Calculated properties

According to r²SCAN+rVV10, Cs4Mg3Cl10 (space group I4/mmm, tetragonal) has a theoretical density of 3.38 g cm⁻³, a ΔE vs. competing phases of 7 meV atom⁻¹ and an atomisation energy per atom of 3.62 eV per atom.